Task: estimate the DFT (r2SCAN) result for Zr3RhPt2ZnIn2 [Amm2].
Answer: nearest neighbours (Rh–Zn) 2.57 Å, nearest neighbours (Pt–Zn) 2.69 Å, nearest neighbours (Rh–In) 2.70 Å, nearest neighbours (Zr–Rh) 2.78 Å and nearest neighbours (Zr–Pt) 2.80 Å

Task: estimate the DFT (r2SCAN) result for monoclinic In4GaSn [C2/m].
Answer: interband ε2 (3 eV) 8.8 and interband ε2 (5 eV) 1.9